Within HSEsol, the (100) surface of MgZn4Se5 [I-4] (slab thickness = 13.5 Å) is found to have an ionization energy of 6.4 eV.
The (100) surface of InAl4N5 [I-4] (slab thickness = 3.5 Å) was studied in GGA-PBEsol, where its electron affinity equals 5.4 eV.
Fe2Pd5Pt [I4/mmm] was studied in GGA-PBEsol, where its calculated band gap equals 0.0 eV.
Ti7Cr6 [R-3m] was studied in GGA-PBEsol, where its formation energy equals 0.0 eV/atom.
A neutral aluminum-on-phosphorus antisite defect (AlP) (next to 3 Al and 1 Ga) in Ga2Al2NP3 [R3m] (periodic cell with 32 atoms) was studied in SCAN+rVV10 (remark: doubtful: the moment doesn't fit the electron count, so bands are partly filled on this k-mesh), where its net spin moment of the cell equals 0.657 μB and its largest spin moment on one atom equals 0.062 μB.
Within rVV10, a sulfur dopant on a selenium site (SSe) in 2H-NbSe2 (1 of 16 replaced) is found to have a substitution energy of -0.6 eV.
Within HSE, a magnesium dopant on a germanium site (MgGe) in hexagonal Mn3Ge [P63/mmc] (1 of 6 replaced) is found to have a density of states within about 0.4 eV of the Fermi level of 0.508 states/eV per atom, a spin polarisation near the Fermi level of -53.22 %, a net spin moment of the cell of 69.32 μB and a largest spin moment on one atom of 3.943 μB.
Within WC, a sheet of Nb2RhS6 [C2/m] (1 layer) is found to have a density of states within about 0.2 eV of the Fermi level of 0.312 states/eV per atom.
Na2MnTiS4 [P2/m] was studied in PBEsol+DMFT, where its largest lasting moment of a d shell in the paramagnet equals 4.380 μB and its largest instantaneous moment of a d shell equals 4.436 μB.
Pt2AuCu5 [I4/mmm] was studied in GGA-PBEsol, where its volume equals 13 Å³/atom.
Within GGA-PBEsol, a neutral vacancy on the hafnium sublattice (VHf) (next to 6 Hf, 1 Sc and 5 Zr) in Sc3Hf4Zr4 [P-1] (periodic cell with 44 atoms) is found to have a density of states within about 0.4 eV of the Fermi level of 1.350 states/eV per atom.
Within GGA-PBEsol, BaBi2O6 [Fddd] (remark: without LO-TO splitting) is found to have a highest zone-center phonon frequency of 572 cm-1.
Within r²SCAN, C substituting for B in W2FeB2 [P4/mbm] (1 in 12) is found to have a density of states within about 0.4 eV of the Fermi level of 0.423 states/eV per atom, a spin polarisation near the Fermi level of -4.73 %, a net spin moment of the cell of 12.52 μB and a largest spin moment on one atom of 2.026 μB.
Within LDA, a cobalt dopant on a manganese site (CoMn) in MnGaGe [P4/nmm] (1 of 8 replaced) is found to have a density of states within about 0.4 eV of the Fermi level of 0.692 states/eV per atom, a spin polarisation near the Fermi level of -18.34 %, a net spin moment of the cell of 13.72 μB and a largest spin moment on one atom of 2.248 μB.
Within optPBE-vdW, the (001) surface of Pt2Pd2Ni5 [C2/m] (slab thickness = 11.0 Å) is found to have a net magnetic moment of 0.6 μB/atom.
Within r2SCAN+D3(BJ), a silicon dopant on an oxygen site (SiO) in rock-salt BaO (1 of 27 replaced) is found to have a substitution energy of 8.7 eV.